First-principles data

Si(100)-(2×1), with one Cl on each dimer atom, etch step (*Si)2(*SiCl)Si• + FNO(g) → (*Si)2(*SiCl)SiF + NO(g) (the dangling bond taking F from FNO), 1.18 nm² cell; r2SCAN+rVV10; dipole moment change Δμz per cell (z pointing out of the surface, after minus before the step, any volatile product removed) -0.07 e Å